r²SCAN-D4//ωB97X-D3(BJ) predicts that the gas-phase dissociative ionization e⁻ + TiBr → Ti⁺ + Br + 2 e⁻ (remark: not checked against measurements; includes a large, rough spin-orbit shift) has a thermochemical reaction threshold ΔE(0 K) of 10.65 eV.
PBE0-D3(BJ)//ωB97X-D3(BJ) predicts that the gas-phase ion-pair formation e⁻ + TiCp → Ti⁺ + Cp⁻ + e⁻ (remark: not checked against measurements; a ground state's spin is unsure) has a thermochemical reaction threshold ΔE(0 K) of 8.47 eV.